DFT results

The point defect F_O in thortveitite-type Y2Si2O7 (4i, frac. coords. 0.38 0 0.71, growth conditions minimizing the defect's E_form) was studied in r2SCAN with HSE06 band edges, where its formation energy at the VBM for charge state +1 equals -3.04 eV, its formation energy at the VBM for charge state 0 equals 2.72 eV and its formation energy at the VBM for charge state -1 equals 7.66 eV.

C on P's site in Sr2CaP2 (space group Ibam) (in the growth that favours it most) was studied in r2SCAN+rVV10 with HSE06 band edges, where its formation energy at the VBM for charge state +3 equals 1.84 eV, its formation energy at the VBM for charge state +2 equals 1.83 eV, its formation energy at the VBM for charge state +1 equals 2.39 eV, its formation energy at the VBM for charge state 0 equals 2.57 eV and its formation energy at the VBM for charge state -1 equals 3.59 eV.